Computed values

MoCoAl₂ in P4/mmm, #123 by PBEsol (remark: not the ground state; doubtful) → E_f -0.21 eV/atom
TaVPd₂Si₄ in P4/mmm, #123 by LAK → E_f -0.14 eV/atom